{"formula": "uncovered (111) face of palladium", "case": "surface Pd atom (bonded to H and 9 Pd, and to Si of the adsorbate; 0.1 Å above the adsorbate-free surface's top heavy atom) beside reacted SiH2I2 (split into SiH (on Pd), H (on Pd) and 2 × I (on Pd)), coverage 0.95 per nm²", "xc": "r²SCAN+rVV10", "remark": "other products may be lower", "bond length Pd-H [Å]": 1.84, "shortest bond length Pd-Pd [Å]": 2.73, "longest bond length Pd-Pd [Å]": 2.85, "bond length Pd-Si (to the adsorbate) [Å]": 2.25}